{"compound": "GaP", "system": "H-vacancy pair (H_{i}–V_{P}), charge +1, spin 1/2, about Cs symmetry, nucleus: P with 4 Ga at 2.34 to 2.36 Å, 2.34 Å from the atom with the most spin", "method": "r²SCAN on HSE06 geometries", "remark": "this charge is never the stable one; the isotropic part lacks core polarization", "isotropic component of the phosphorus-31 hyperfine tensor [MHz]": 113, "axial hyperfine parameter b of phosphorus-31 (with A∥ = a + 2b) [MHz]": 20.4}